Y2BC2 (I4/mmm) / r2SCAN meta-GGA / ρel-ph (T = 300 K, lowest-resistivity direction): 15.36 uOhm cm
Tm2Al3 (Fdd2, no. 43) / r2SCAN meta-GGA / ρel-ph (T = 300 K, lowest-resistivity direction): 43.51 uOhm cm
CaCo2Si2 (I4/mmm, no. 139) / r2SCAN meta-GGA / ρel-ph (T = 300 K, lowest-resistivity direction): 8.40 uOhm cm
ZrNb4C4 (I4/m, no. 87) / r2SCAN meta-GGA / ρel-ph (T = 300 K, lowest-resistivity direction): 25.35 uOhm cm
Ba4LaO5 (I4) / r2SCAN meta-GGA / ρel-ph (T = 300 K, lowest-resistivity direction): 43.13 uOhm cm
Zr2AgCd (P4mm) / r2SCAN meta-GGA / ρel-ph (T = 300 K, lowest-resistivity direction): 20.29 uOhm cm / ρ_max/ρ_min over crystal directions: 2.21 / r2SCAN electron-phonon resistivity at 77 K in the Ziman approximation: 4.72 uOhm cm / phonon-limited (1/ρ)(dρ/dT) at T = 300 K from r2SCAN: 0.350 % per K / Drude relaxation time at 300 K (r2SCAN): 14.9 fs / Drude plasma frequency calculated with r2SCAN: 3.64 eV
Sc2ZnN (Cmcm, no. 63) / r2SCAN meta-GGA / ρel-ph (T = 300 K, lowest-resistivity direction): 18.11 uOhm cm
Nb2C (Pnma) / DFT (PBEsol) / ρel-ph (T = 300 K, lowest-resistivity direction): 33.08 uOhm cm / ρ_max/ρ_min over crystal directions: 1.52 / electron-phonon resistivity at 77 K in the Ziman approximation: 4.30 uOhm cm / phonon-limited (1/ρ)(dρ/dT) at T = 300 K: 0.413 % per K / Drude relaxation time at 300 K: 26.2 fs / plasma frequency (PBEsol): 2.16 eV
TiRh2 (Cmmm, no. 65), spin-orbit: if heavy / r2SCAN meta-GGA / ρel-ph (T = 300 K, lowest-resistivity direction): 15.25 uOhm cm / ρ_max/ρ_min over crystal directions: 2.17 / ρph(77 K) from Ziman's formula (r2SCAN, with any SOC correction): 2.93 uOhm cm / relative increase in electron-phonon resistivity with temperature at 300 K in r²SCAN (spin-orbit correction included, if any): 0.365 % per K / Drude relaxation time at 300 K (r2SCAN, with any spin-orbit correction): 10.3 fs / plasma frequency (r2SCAN, with any SOC correction): 4.88 eV
TlY5Te4 (I4/m, no. 87) / DFT (PBEsol) / ρel-ph (T = 300 K, lowest-resistivity direction): 35.60 uOhm cm / ρ_max/ρ_min over crystal directions: 1.18 / electron-phonon resistivity at 77 K in the Ziman approximation: 7.60 uOhm cm / phonon-limited (1/ρ)(dρ/dT) at T = 300 K: 0.349 % per K / Drude relaxation time at 300 K: 10.8 fs / plasma frequency (PBEsol): 3.37 eV
Mo2C (P-31m, no. 162) / DFT (PBEsol) / ρel-ph (T = 300 K, lowest-resistivity direction): 40.07 uOhm cm / ρ_max/ρ_min over crystal directions: 1.08 / electron-phonon resistivity at 77 K in the Ziman approximation: 5.27 uOhm cm / phonon-limited (1/ρ)(dρ/dT) at T = 300 K: 0.395 % per K / Drude relaxation time at 300 K: 5.5 fs / plasma frequency (PBEsol): 4.64 eV
TiNb2C3 (P-3m1, no. 164) / DFT (PBEsol) / ρel-ph (T = 300 K, lowest-resistivity direction): 16.73 uOhm cm / ρ_max/ρ_min over crystal directions: 1.07 / electron-phonon resistivity at 77 K in the Ziman approximation: 1.36 uOhm cm / phonon-limited (1/ρ)(dρ/dT) at T = 300 K: 0.455 % per K / Drude relaxation time at 300 K: 7.3 fs / plasma frequency (PBEsol): 6.20 eV
MgZr4N5 (I4/m, no. 87) / DFT (PBEsol) / ρel-ph (T = 300 K, lowest-resistivity direction): 10.37 uOhm cm / ρ_max/ρ_min over crystal directions: 2.01 / electron-phonon resistivity at 77 K in the Ziman approximation: 1.09 uOhm cm / phonon-limited (1/ρ)(dρ/dT) at T = 300 K: 0.457 % per K / Drude relaxation time at 300 K: 9.1 fs / plasma frequency (PBEsol): 5.87 eV
Y5GeS4 (I4/m, no. 87) / DFT (PBEsol) / ρel-ph (T = 300 K, lowest-resistivity direction): 20.24 uOhm cm / ρ_max/ρ_min over crystal directions: 1.11 / electron-phonon resistivity at 77 K in the Ziman approximation: 3.10 uOhm cm / phonon-limited (1/ρ)(dρ/dT) at T = 300 K: 0.369 % per K / Drude relaxation time at 300 K: 9.7 fs / plasma frequency (PBEsol): 4.81 eV
Pr3Mg4Tl4 (Immm, no. 71) / r2SCAN meta-GGA / ρel-ph (T = 300 K, lowest-resistivity direction): 28.57 uOhm cm
Pr2IrZn (P2_1/m, no. 11) / r2SCAN meta-GGA / ρel-ph (T = 300 K, lowest-resistivity direction): 46.47 uOhm cm
La4As3S (Cmmm, no. 65) / DFT (PBEsol) / ρel-ph (T = 300 K, lowest-resistivity direction): 24.47 uOhm cm / ρ_max/ρ_min over crystal directions: 1.01 / electron-phonon resistivity at 77 K in the Ziman approximation: 3.79 uOhm cm / phonon-limited (1/ρ)(dρ/dT) at T = 300 K: 0.361 % per K / Drude relaxation time at 300 K: 18.3 fs / plasma frequency (PBEsol): 3.30 eV
SrCu4Si2 (Cmmm, no. 65) / r2SCAN meta-GGA / ρel-ph (T = 300 K, lowest-resistivity direction): 11.88 uOhm cm
LiNi6Si4 (P-6m2) / r2SCAN meta-GGA / ρel-ph (T = 300 K, lowest-resistivity direction): 19.88 uOhm cm
Sc3Se2S2 (C2/m, no. 12) / r2SCAN meta-GGA / ρel-ph (T = 300 K, lowest-resistivity direction): 25.58 uOhm cm
Sr2PdCd3 (Cm, no. 8), spin-orbit: if heavy / r2SCAN meta-GGA / ρel-ph (T = 300 K, lowest-resistivity direction): 23.04 uOhm cm / ρ_max/ρ_min over crystal directions: 2.34 / ρph(77 K) from Ziman's formula (r2SCAN, with any SOC correction): 7.67 uOhm cm / relative increase in electron-phonon resistivity with temperature at 300 K in r²SCAN (spin-orbit correction included, if any): 0.340 % per K / Drude relaxation time at 300 K (r2SCAN, with any spin-orbit correction): 8.3 fs / plasma frequency (r2SCAN, with any SOC correction): 4.15 eV
ScGe (Cmcm) / DFT (PBEsol) / ρel-ph (T = 300 K, lowest-resistivity direction): 9.88 uOhm cm / ρ_max/ρ_min over crystal directions: 5.64 / electron-phonon resistivity at 77 K in the Ziman approximation: 2.35 uOhm cm / phonon-limited (1/ρ)(dρ/dT) at T = 300 K: 0.379 % per K / Drude relaxation time at 300 K: 16.3 fs / plasma frequency (PBEsol): 3.91 eV
Hf5O2 (C2/c, no. 15) / DFT (PBEsol) / ρel-ph (T = 300 K, lowest-resistivity direction): 47.68 uOhm cm / ρ_max/ρ_min over crystal directions: 2.04 / electron-phonon resistivity at 77 K in the Ziman approximation: 11.44 uOhm cm / phonon-limited (1/ρ)(dρ/dT) at T = 300 K: 0.370 % per K / Drude relaxation time at 300 K: 19.2 fs / plasma frequency (PBEsol): 1.91 eV
Zr2SiAs3 (P-4m2, no. 115) / r2SCAN meta-GGA / ρel-ph (T = 300 K, lowest-resistivity direction): 22.29 uOhm cm
Mg2Pd7Hg3 (I4/mmm, no. 139) / r2SCAN meta-GGA / ρel-ph (T = 300 K, lowest-resistivity direction): 9.96 uOhm cm
Zr3ZnN (Cmcm, no. 63) / r2SCAN meta-GGA / ρel-ph (T = 300 K, lowest-resistivity direction): 29.33 uOhm cm
MnNi6Zn (Fm-3m, no. 225) / DFT (PBEsol) / ρel-ph (T = 300 K, lowest-resistivity direction): 8.57 uOhm cm / average transport spin polarization P (phonon scattering only): 31 % / abs(mean current spin polarization), e–ph scattering only: 31 % / largest phonon-limited transport spin polarisation along any direction: 31 %
CrB-type NiB / r2SCAN meta-GGA / ρel-ph (T = 300 K, lowest-resistivity direction): 8.25 uOhm cm
Mn5Co6Si (Immm, no. 71) / DFT (PBEsol) / ρel-ph (T = 300 K, lowest-resistivity direction): 24.64 uOhm cm
Sr2NiSi3 (P-62m, no. 189) / r2SCAN meta-GGA / ρel-ph (T = 300 K, lowest-resistivity direction): 14.62 uOhm cm
BaAg (Pnma, no. 62) / r2SCAN meta-GGA / ρel-ph (T = 300 K, lowest-resistivity direction): 41.64 uOhm cm
Zr3FeCo8 (P-4m2, no. 115) / DFT (PBEsol) / ρel-ph (T = 300 K, lowest-resistivity direction): 52.48 uOhm cm / average transport spin polarization P (phonon scattering only): 70 % / abs(mean current spin polarization), e–ph scattering only: 70 % / largest phonon-limited transport spin polarisation along any direction: 71 %